Q: What does DFT-PBEsol give for Pt-site Ru impurity at the 60° dislocation (b = 1/2⟨110⟩) in Pt (Fm-3m) (Burgers vector 1/2⟨110⟩, line along ⟨110⟩, glide plane (111), one defect per 8.3 Å of line)?
A: The Ru nearest-neighbour distance at the dislocation core is 2.68 Å, the net charge of Ru at the dislocation core from Löwdin population analysis is 0.12 e, the separation between the most favourable binding site and the centre of the dislocation core is 5.3 Å and the excess Voronoi volume of its most stable site in the clean dislocation core is -1.1 %.